First-principles data

Formula, Symmetry, Theory, Result
Cs3LaCl6, Fm-3m, HSE, computed band gap E_g 6.00 eV
LiFe2Be3, P63/mmc, GGA-PBE, computed band gap E_g 0.00 eV
MnMoBr5, C2221, r2SCAN+U+rVV10, magnetic moment 0.00 μ_B/atom
NbCo7, Fm-3m, r²SCAN, density 9.10 g/cm3; decomposition energy (negative if stable) 124 meV atom⁻¹; cohesion energy 4.85 eV/atom; density of states at the Fermi level 0.73 per eV per atom